First-principles data

Formula  Space group  Theory  Result
SrIr4Ga2Ge4  I-42m  r2SCAN  average atomic basin volume of strontium from Bader analysis 17.2 Å3; average atomic basin volume of iridium from Bader analysis 21.3 Å3; average atomic basin volume of gallium from Bader analysis 15.4 Å3; average atomic basin volume of germanium from Bader analysis 16.6 Å3
La$_2$Mg$_4$CuAu  Amm2, No. 38  r2SCAN  average atomic basin volume of lanthanum from Bader analysis 27.7 Å3; average atomic basin volume of magnesium from Bader analysis 13.5 Å3; average atomic basin volume of copper from Bader analysis 39.3 Å3; average atomic basin volume of gold from Bader analysis 44.3 Å3
WFe5Ir6  Immm  r2SCAN  average atomic basin volume of tungsten from Bader analysis 12.5 Å3; average atomic basin volume of iron from Bader analysis 9.5 Å3; average atomic basin volume of iridium from Bader analysis 17.1 Å3
Ba$_7$Nb$_3$O$_{15}$  P1, No. 1  r2SCAN  average atomic basin volume of barium from Bader analysis 23.6 Å3; average atomic basin volume of niobium from Bader analysis 9.4 Å3; average atomic basin volume of oxygen from Bader analysis 14.9 Å3
LaC$_2$ (lanthanum dicarbide)  C2/c, No. 15  r2SCAN  average atomic basin volume of lanthanum from Bader analysis 20.9 Å3; average atomic basin volume of carbon from Bader analysis 15.5 Å3
Sn$_3$(PO$_4$)$_2$ (tin(II) phosphate)  C2/c, No. 15  r2SCAN  average atomic basin volume of tin from Bader analysis 23.9 Å3; average atomic basin volume of phosphorus from Bader analysis 2.8 Å3; average atomic basin volume of oxygen from Bader analysis 16.0 Å3
La$_3$RhCu$_2$In$_3$  P$\bar{6}$2m, No. 189  r2SCAN  average atomic basin volume of lanthanum from Bader analysis 23.8 Å3; average atomic basin volume of rhodium from Bader analysis 23.0 Å3; average atomic basin volume of copper from Bader analysis 22.0 Å3; average atomic basin volume of indium from Bader analysis 24.4 Å3
Sn$_4$Bi  P2$_1$/c, No. 14  r²SCAN+rVV10  average atomic basin volume of tin from Bader analysis 27.8 Å3; average atomic basin volume of bismuth from Bader analysis 32.1 Å3
NpB$_{12}$H$_{12}$  P1, No. 1  r2SCAN  average atomic basin volume of neptunium from Bader analysis 22.5 Å3; average atomic basin volume of boron from Bader analysis 6.5 Å3; average atomic basin volume of hydrogen from Bader analysis 9.9 Å3
PbIn$_2$CrF$_8$  P$\bar{1}$, No. 2  r²SCAN+U  average atomic basin volume of lead from Bader analysis 20.4 Å3; average atomic basin volume of indium from Bader analysis 17.9 Å3; average atomic basin volume of chromium from Bader analysis 12.2 Å3; average atomic basin volume of fluorine from Bader analysis 14.7 Å3
VCr$_4$Al  P4/mmm, No. 123  r2SCAN  average atomic basin volume of vanadium from Bader analysis 11.8 Å3; average atomic basin volume of chromium from Bader analysis 13.8 Å3; average atomic basin volume of aluminum from Bader analysis 12.6 Å3
MoO(PO4)  Cc  r²SCAN+U  average atomic basin volume of molybdenum from Bader analysis 9.8 Å3; average atomic basin volume of phosphorus from Bader analysis 2.7 Å3; average atomic basin volume of oxygen from Bader analysis 14.8 Å3